DFT results

| crystal | symmetry | functional | result |
|---|---|---|---|
| Hf2RhIrGe2 | Pmc21 | DFT-r2SCAN | 5d-projected electron count per Hf site in the occupied bands 3.0; centre of gravity of the occupied Hf 5d states with respect to the Fermi energy -2.82 eV; 4d-projected electron count per Rh site in the occupied bands 8.3; centre of gravity of the occupied Rh 4d states with respect to the Fermi energy -3.15 eV; 5d-projected electron count per Ir site in the occupied bands 8.0; centre of gravity of the occupied Ir 5d states with respect to the Fermi energy -3.40 eV |
| C10H22Cl4N2Pd | P21/c, no. 14 | r2SCAN+rVV10 | 2p-projected electron count per N site in the occupied bands 3.6; normalized first moment of the occupied N 2p projected density of states about the VBM -7.78 eV; 1s-projected electron count per H site in the occupied bands 0.7; normalized first moment of the occupied H 1s projected density of states about the VBM -5.67 eV; 4d-projected electron count per Pd site in the occupied bands 8.8; normalized first moment of the occupied Pd 4d projected density of states about the VBM -1.30 eV |